Simulation summary

Q: What does HSE06 + SOC give for holes in rock-salt YAs (space group Fm-3m)?
A: The Seebeck coefficient at 900 K (doping 1e+18 per cm³) is -26 μV/K, the Seebeck coefficient at 900 K (doping 1e+19 per cm³) is -25 μV/K, the Seebeck coefficient at 900 K (doping 1e+20 per cm³) is -18 μV/K and the Seebeck coefficient at 900 K (doping 1e+21 per cm³) is 45 μV/K.

Q: What does r2SCAN give for tetragonal LaCuGa₃ (space group I4mm) (remark: without LO-TO splitting)?
A: The top optical phonon is 221 cm-1.